First-principles data

## Zr2Pt2GaSb (I-42d)
r²SCAN results
lattice constant a: 6.293 Å
lattice constant c: 12.56 Å
density: 10.20 g/cm3
⟨dNN⟩: 2.684 Å
shortest interatomic distance: 2.664 Å

## CsRbY₂Se₄ (P6̄m2), Rb_Cs⁰, simulation box of 32 atoms
DD-PBE0 results
theoretical largest gap near EF: 3.180 eV
theoretical energy separation between the highest filled and lowest empty states: 3.180 eV

## Sr₂ZrSnO₆ (P2₁/c)
r²SCAN results
remark: doubtful
hole effective mass (harmonic mean over directions): 2.454 m0

## PtTe(101) surface (P4₂/mmc), 13.6 Å thin film
GGA-PBEsol results
surface energy per unit area: 0.6 J/m2

## YSc₂In₃N₆ (P4/mmm), V_N⁰ (next to 6 In), supercell size: 48 atoms, reference: pure elements
r²SCAN results
remark: doubtful
energy of formation: 1.8 eV

## Ta₄W(100) surface (I4/m), 7.3 Å thin film
HSE results
near-Fermi-level density of states (DOS, window half-width ≈ 0.2 eV): 0.676 states/eV per atom

## K₅HBr₄(110) surface (I4/mmm), 13.0 Å thin film
optB88-vdW results
remark: doubtful: it includes the strain energy of another functional's geometry
surface energy per unit area: 0.2 J/m2

## Pb3CdS4 (Imm2), neutral S vacancy (next to 2 Cd and 3 Pb), 24-atom cell, from the pure elements
rVV10 results
energy of formation: 2.4 eV

## Zr₂AuGe₂(100) surface (P4/mbm), 10.2 Å thin film
LDA results
theoretical bandgap: 0.0 eV

## Pb₂SnS₂Se (P1), Sn_Se⁰ (next to 3 Pb and 3 Sn), supercell size: 36 atoms, reference: pure elements
HSE results
energy of formation: 2.1 eV

## BaAg₂Sn₂ (I4/mmm)
GGA-PBEsol results
near-Fermi-level density of states (DOS, window half-width ≈ 0.2 eV): 0.359 states/eV per atom

## Pt₅In (Cmmm)
HSE results
remark: doubtful: it includes the strain energy of another functional's geometry
formation enthalpy: -0.3 eV per atom